1. Cd$_{2}$Zn$_{2}$Se$_{2}$STe (space group Pmm2): r2SCAN ΔH$_{mix}$ relative to Cd$_{4}$Se$_{2}$STe (Pmm2) and Zn$_{4}$Se$_{2}$STe (Pmm2) 19.14 meV per atom